Crystal, Case, Theory, Remark, per-cell infrared absorption intensity summed over x and y in the surface plane [km/mol]
(101) surface of α-cristobalite SiO2 with 4.9 Q³ silanols/nm², "band of the O-H stretch of hydrogen-bonded OH bonded to Ge (the higher in wavenumber of 2 such; one mode per cell) at the reacting site before the step Ge-O-H* + HfCl4 → Ge-O-HfCl3* + HCl (earlier: GeCl4 binds at O-H and loses Cl as HCl, then H2O replaces the grafted group's Cl with OH, releasing HCl (three times)), supercell cross-section 1.6 nm²", PBEsol, "not checked against measurements; rough, from few k-points", 1600